Calculated properties

Formula, Space group, System, Theory, Remark, ΔEf [eV per atom], lab value
Sn2Zn2SiO8, "C2/m, no. 12", -, PBEsol+D3(BJ), -, -1.72, -
Pb3GeO5, P-43m, -, r2SCAN meta-GGA, -, -1.38, -
MgAg2SnTe4, Ama2, -, HSE06 hybrid DFT, -, -0.43, -
Mg4BC, "P-3m1, no. 164", "P-3m1 chemical order, 0% hetero-pairs", HSE06 hybrid DFT, doubtful: it includes the strain energy of another functional's geometry, 0.31, -
rutile TiO2, P42/mnm, -, r2SCAN meta-GGA, -, -3.36, "formation enthalpy = -912 kJ/mol (rutile, 298 K)"
TaNaLi2Se2S2, "Fmm2, no. 42", -, HSE06 hybrid DFT, -, -1.20, -
Sr3ZnTaNbO9, P3m1, -, HSE06 hybrid DFT, -, -2.91, -
C12H8Br2AuN4, "P-1, no. 2", -, r2SCAN meta-GGA, doubtful: it includes the strain energy of another functional's geometry, 0.02, -